First-principles data

Co₈FeHf₃ (R3m)
functional: r2SCAN
net magnetic moment μ: 1.07 Bohr magnetons per atom